Calculated properties

Ag2 Sn2 Sr1 (I4/mmm, tetragonal); r²SCAN+rVV10; ρ_calc 7.13 g/cm^3; energy above the convex hull of competing phases -9 meV atom⁻¹; cohesive energy 3.44 eV/atom; electronic DOS g(E_F) 0.31 per eV per atom